* MgO (magnesium monoxide), Ti atom occupying a Mg lattice site (TiMg): HSE06 hybrid DFT ZPL energy for electron capture by the +2 charge state 3.53 eV, relaxation energy for electron capture in charge state +2 1.46 eV, average vibrational quantum for electron capture by a centre of charge +2 84 meV, lower bound on the Huang–Rhys factor S for electron capture in charge state +2 17.5, classical nonradiative multiphonon (NMP) barrier for electron capture in charge state +2 0.73 eV, vertical emission energy for radiative electron capture by the +2 state 2.07 eV
* Cd₂SnSiP₄ (001) in #82, half a plane of P termination above CdSn, from the bulk band edges: r2SCAN meta-GGA EA 3.96 eV
* Tl3PO4 in P63, (11-20) surface, ending in Tl over Tl, from the bulk band edges: r2SCAN meta-GGA ionization energy 5.21 eV
* rhombohedral bismuth(III) iodide, missing Bi atom (VBi): r2SCAN+rVV10 with HSE06 band edges N_unpaired (q = +1) 0.00, N_unpaired (q = 0) 1, N_unpaired (q = -1) 0.00, N_unpaired (q = -3) 0.00
* BeSnAsP (010) in #9, As termination above Sn, from the bulk band edges: r2SCAN meta-GGA EA 4.13 eV
* BaHfSi₃O₉ in #188, missing Ba atom (VBa), at the chemical potential limit most favorable to the defect: r2SCAN with HSE06 band edges (remark: further charges may be stable) formation energy (EF = Eg/2) 0.93 eV
* BaAu₂SbAs (100) in #11, Au termination above BaAuAs: r2SCAN+rVV10 vacuum work function 3.98 eV
* KZn₄P₃ in #166, P interstitial (Pᵢ): DD-RSH-CAM (remark: further charges may be stable) acceptor ionization energy (0/−1) 0.01 eV, (0/−1) charge transition level below the CBM 1.40 eV
* zircon-type ZrSiO₄, interstitial Sn diffusion, charge state +4: HSE06 hybrid DFT (remark: In r2SCAN a form with the displaced host atom further from the guest, or the host further rearranged, lies up to 0.6 eV below the lowest compact form) energy barrier for migration along [0 0 1] 0.66 eV
* C₁₅H₁₆AgN₃O₃S (110) in #2, 2 H (out of C₂H₅S) termination above half a plane of C, C₂H₃S (out of C₂H₅S) and C₃H: r2SCAN+rVV10 surface relaxation Δz of the outer H atoms (relative to the slab center, outward positive) 0.07 Å
* VTeS in #166: r2SCAN+rVV10 V spin moment magnitude (with SOC) 1.38 μ_B
* 3C-SiC in F-43m, interstitial Pt: HSE06 hybrid DFT (remark: further charges may be stable) zero-phonon energy for hole capture at a centre of charge 0 1.20 eV, Franck–Condon shift for hole capture at charge 0 0.32 eV, avg. phonon energy (h⁺ capture at q = 0) 69 meV, lower limit on the Huang–Rhys factor for hole capture by a center of charge 0 4.6, classical barrier for nonradiative hole capture in charge state 0 0.61 eV, luminescence peak if a centre of charge 0 captures a hole radiatively 0.88 eV
* Pb₃ZrTi₂O₉ in #25, H interstitial (Hᵢ): HSE06 hybrid DFT (remark: further charges may be stable) (+1/−1) charge transition level above the VBM 2.91 eV, (+1/−1) charge transition level below the CBM 0.48 eV
* La₃MgAlS₇ in #173, N atom occupying a S lattice site (NS), 2b site (1/3, 2/3, 0.78): r2SCAN with HSE06 band edges (remark: further charges may be stable) full width at half maximum of the emission band at 300 K for electron capture at charge 0 0.43 eV
* Lu6FeSb2 in P-62m, (10-10) surface, ending in Lu over Sb: r2SCAN meta-GGA surface relaxation Δz of the outer Lu atoms (relative to the slab center, outward positive) -0.20 Å
* As₂Se₂S (101̄7) in #166, Se termination above As, from the bulk band edges: HSE06 hybrid DFT EA 4.53 eV